{"compound": "FeBe4Si", "space_group": "F-43m", "system": "Fe-site Mn, 1 in 8", "method": "PET-OMat-S (machine-learned potential)", "ΔE_sub [eV]": 0.2}
{"compound": "Ti3HfC2As2", "space_group": "P3m1", "system": "Ti-site Ta (site 1 of 3), 1 in 12", "method": "HSE", "ΔE_sub [eV]": 0.2}
{"compound": "GeAs2Te4", "space_group": "R-3m", "system": "Ge-site vanadium, 1 in 4", "method": "r2SCAN+rVV10", "remark": "doubtful", "ΔE_sub [eV]": -1.0}
{"compound": "wolframite-type ScNbO4", "space_group": "P2/c", "system": "Zn substituting for Sc, 1 in 8", "method": "r²SCAN", "ΔE_sub [eV]": 8.2}
{"compound": "keatite (SiO2)", "system": "Si-site Zn (site 1 of 2), 1 in 12", "method": "r²SCAN", "ΔE_sub [eV]": 9.4}
{"compound": "GaInSe2", "space_group": "P-6m2", "system": "Se-site Br (site 2 of 4), 1 in 24", "method": "LDA", "remark": "doubtful: it includes the strain energy of another functional's geometry", "ΔE_sub [eV]": 0.6}
{"compound": "In4ScN5", "space_group": "Cm", "system": "In-site Al (site 4 of 4), 1 in 12", "method": "PET-OMat-S+D3(BJ) (machine-learned potential)", "ΔE_sub [eV]": -2.7}
{"compound": "Pd3NaGe2", "space_group": "Imma", "system": "Pd-site Cd (site 2 of 2), 1 in 18", "method": "MACE-MPA-0 (machine-learned potential)", "ΔE_sub [eV]": 1.2}
{"compound": "MgO2", "space_group": "Pa-3", "system": "Li substituting for Mg, 1 in 16", "method": "r²SCAN", "ΔE_sub [eV]": 3.6}
{"compound": "Au2Nb3", "space_group": "I4/mmm", "system": "Au-site Y, 1 in 10", "method": "r2SCAN+SOC", "ΔE_sub [eV]": 0.7}
{"compound": "AlGa2InP4", "space_group": "P3m1", "system": "In-site Pb, 1 in 4", "method": "optB88-vdW", "remark": "doubtful: it includes the strain energy of another functional's geometry", "ΔE_sub [eV]": 1.6}
{"compound": "SnCoMn2", "space_group": "F-43m", "system": "Mn-site Cr (next to 4 Mn and 4 Sn), 1 in 16", "method": "r²SCAN", "remark": "doubtful: the run may have ended in a false, metastable or unconverged electronic or spin state", "ΔE_sub [eV]": 0.5}
{"compound": "Ca9Sn3O2", "space_group": "P-3m1", "system": "Mg substituting for Ca (14-fold site), 1 in 18", "method": "LDA", "remark": "doubtful: it includes the strain energy of another functional's geometry", "ΔE_sub [eV]": 1.2}
{"compound": "Ba2Se3", "space_group": "I41md", "system": "Se-site Cl (5-fold site), 1 in 18", "method": "GGA-PBEsol", "remark": "doubtful: it relaxed to a cell whose proportions differ from the given one's by over 8%", "ΔE_sub [eV]": -1.5}
{"compound": "Al6MoZr", "space_group": "P4/mmm", "system": "Zr-site Hf, 1 in 4", "method": "HSE", "ΔE_sub [eV]": 0.4}
{"compound": "IrBa2O4", "space_group": "I4/mmm", "system": "Ba-site K, 1 in 10", "method": "r²SCAN", "ΔE_sub [eV]": 2.9}